Q: What does GGA-PBEsol give for Ba2Hf2P3Br3 (P-6m2) (on the lattice of Ba2Hf2P3Cl3)?
A: The calculated bandgap is 0.00 eV.

Q: What does GGA-PBEsol give for ordered AlSb0.25As0.75 (P-43m, cubic) (biaxially strained by +1.5% in the (001) plane)?
A: The calculated bandgap is 0.54 eV.